Compound  Space group  System  Method  Remark  Result
orthorhombic ScZr2In3  Cmmm  Ta atom occupying a Sc lattice site (Ta_Sc), 1 in 6  r2SCAN  -  D(E) averaged from about 0.4 eV below to about 0.4 eV above E_F 0.674 states/eV per atom
trigonal Cu3In2  P-3m1  neutral In vacancy defect (Vac_In), 45-atom cell  r2SCAN+D3(BJ)-ATM+SOC  doubtful  D(E) averaged from about 0.4 eV below to about 0.4 eV above E_F 0.240 states/eV per atom
triclinic TiGa  P-1  neutral H interstitial defect (H_i), 32-atom cell  r2SCAN+SOC  -  D(E) averaged from about 0.4 eV below to about 0.4 eV above E_F 0.671 states/eV per atom
Mg3Sc6O  R-3m  neutral Sc-on-Mg antisite, 40-atom cell  HSE06  -  D(E) averaged from about 0.4 eV below to about 0.4 eV above E_F 0.938 states/eV per atom
rhombohedral Be17Zr2  R-3m  neutral Zr vacancy defect (Vac_Zr), 38-atom cell  v2-sregTM  -  D(E) averaged from about 0.4 eV below to about 0.4 eV above E_F 0.181 states/eV per atom
rhombohedral Hf3NbMo2N6  R3  Zr atom occupying a Hf lattice site (Zr_Hf) (site 3 of 3), 1 in 12  r2SCAN  -  D(E) averaged from about 0.4 eV below to about 0.4 eV above E_F 0.271 states/eV per atom
orthorhombic SrZrCu10  Pmmm  Ag atom occupying a Cu lattice site (Ag_Cu) (site 2 of 5), 1 in 20  HSE06  -  D(E) averaged from about 0.4 eV below to about 0.4 eV above E_F 0.407 states/eV per atom
trigonal Ta2TiC3  P-3m1  neutral antisite Ti on the Ta sublattice (Ti_Ta) (site 1 of 2), 48-atom cell  TM  -  D(E) averaged from about 0.4 eV below to about 0.4 eV above E_F 0.305 states/eV per atom
La5Ru2Zn  Fmmm  -  HSE06  -  D(E) averaged from about 0.4 eV below to about 0.4 eV above E_F 0.769 states/eV per atom
monoclinic Fe16CoPt11Ni4  Cm  -  vdW-DF2  -  D(E) averaged from about 0.4 eV below to about 0.4 eV above E_F 0.906 states/eV per atom; degree of spin polarisation around E_F -29.13 %; largest local spin magnetic moment μ_spin 2.753 μ_B
rhombohedral Rh3In3Ga  R-3m  Ag atom occupying an In lattice site (Ag_In), 16.7% Ag  r2SCAN  -  D(E) averaged from about 0.4 eV below to about 0.4 eV above E_F 0.442 states/eV per atom
tetragonal W2B  I4/mcm  Ga atom occupying a B lattice site (Ga_B), 1 in 8  v2-sregTM  -  D(E) averaged from about 0.4 eV below to about 0.4 eV above E_F 0.544 states/eV per atom
tetragonal In8N3As5  I-4m2  S atom occupying an As lattice site (S_As) (site 2 of 2), 1 in 10  HSE06  -  D(E) averaged from about 0.4 eV below to about 0.4 eV above E_F 0.075 states/eV per atom
rhombohedral Ni3C  R-3c  Ta atom occupying a Ni lattice site (Ta_Ni), 4.17% Ta  MS-B86bl  -  D(E) averaged from about 0.4 eV below to about 0.4 eV above E_F 0.587 states/eV per atom
trigonal Zr4V2C3N3  P3m1  Mn atom occupying a vanadium lattice site (Mn_V) (next to 3 C and 3 N), 1 in 6  TASK  -  D(E) averaged from about 0.4 eV below to about 0.4 eV above E_F 0.312 states/eV per atom; degree of spin polarisation around E_F 33.71 %; total spin magnetic moment of the cell 9.796 μ_B; largest local spin magnetic moment μ_spin 3.373 μ_B
trigonal Ir2BiO6  P-31m  -  HSE06  not the ground state  D(E) averaged from about 0.4 eV below to about 0.4 eV above E_F 0.175 states/eV per atom; degree of spin polarisation around E_F -68.74 %; largest local spin magnetic moment μ_spin 0.722 μ_B
tetragonal RhNi2Si3  P4/mmm  -  WC  -  D(E) averaged from about 0.4 eV below to about 0.4 eV above E_F 0.484 states/eV per atom
monoclinic SrCa2Pt9  C2/m  -  PBEsol  -  D(E) averaged from about 0.4 eV below to about 0.4 eV above E_F 0.574 states/eV per atom
Cu4GaGe  C2/m  neutral Ga vacancy, 24-atom cell  HSE06  -  D(E) averaged from about 0.4 eV below to about 0.4 eV above E_F 0.231 states/eV per atom
monoclinic Mg6Pt5Au  P2/m  neutral N interstitial defect (N_i), 24-atom cell  r2SCAN+rVV10  -  D(E) averaged from about 0.4 eV below to about 0.4 eV above E_F 0.225 states/eV per atom
monoclinic NbW2SSe5  Cm  -  GFN1-xTB (tight binding)  -  D(E) averaged from about 0.4 eV below to about 0.4 eV above E_F 0.519 states/eV per atom
monoclinic Nb5Ru  C2/m  -  HSE06  -  D(E) averaged from about 0.4 eV below to about 0.4 eV above E_F 0.675 states/eV per atom
hexagonal MgCu3Ga2  P63/mmc  Sn atom occupying a Mg lattice site (Sn_Mg), 1 in 6  LDA  -  D(E) averaged from about 0.4 eV below to about 0.4 eV above E_F 0.295 states/eV per atom
Ti2MnF9  P-3m1  Cl substituting for F (next to 1 Mn and 1 Ti), 1 in 27  PBEsol  -  D(E) averaged from about 0.4 eV below to about 0.4 eV above E_F 0.431 states/eV per atom; degree of spin polarisation around E_F 72.02 %; total spin magnetic moment of the cell 18 μ_B; largest local spin magnetic moment μ_spin 4.285 μ_B
Ca2IrRh3  R-3m  neutral Rh-on-Ir antisite, 24-atom cell  optB88-vdW  -  D(E) averaged from about 0.4 eV below to about 0.4 eV above E_F 1.039 states/eV per atom
tetragonal Ba2ZnAl7  P-4m2  -  r2SCAN+SOC  -  D(E) averaged from about 0.4 eV below to about 0.4 eV above E_F 0.281 states/eV per atom
monoclinic ordered MoAs0.25P0.75  Pm  -  r2SCAN  -  D(E) averaged from about 0.4 eV below to about 0.4 eV above E_F 0.557 states/eV per atom; isotropic shear modulus μ (Hill approximation) 111.3 GPa; modulus of elasticity (Hill average) 280.3 GPa; enthalpy of mixing ΔH_mix from the Pnma end members MoAs and MoP 8.883 meV per atom; Poisson's ratio (Voigt–Reuss–Hill average) 0.259; polycrystalline P-wave velocity 6.692 km s⁻¹
V5Ga3  I-4m2  neutral H interstitial, 32-atom cell  r2SCAN  -  D(E) averaged from about 0.4 eV below to about 0.4 eV above E_F 0.644 states/eV per atom
orthorhombic NiSi  Pmmn  Au atom occupying a Si lattice site (Au_Si), 1 in 16  PBEsol  -  D(E) averaged from about 0.4 eV below to about 0.4 eV above E_F 0.231 states/eV per atom
Nb14MoIn  P4/mmm  neutral Nb vacancy (site 1 of 5), 32-atom cell  HSEsol  -  D(E) averaged from about 0.4 eV below to about 0.4 eV above E_F 0.907 states/eV per atom
tetragonal La5CSe4  I4  -  optPBE-vdW  -  D(E) averaged from about 0.4 eV below to about 0.4 eV above E_F 0.510 states/eV per atom
La2Zn5Sn  P21/m  -  OFR2  -  D(E) averaged from about 0.4 eV below to about 0.4 eV above E_F 0.473 states/eV per atom